Formula & Symmetry & System & Theory & Result \\
\hline
Ni$_2$SnAs(001) slab & Pmmn & slab thickness = 13.0 Å & r²SCAN & surface energy 1.07 J/m2 \\
CoAl6Ge2 & P-62m & (10-10) surface, 5.7 Å film & PBEsol+DMFT & largest lasting moment of a d shell in the paramagnet 0.134 μB; largest instantaneous moment of a d shell 1.325 μB; mass enhancement of the quasiparticles 1.093 \\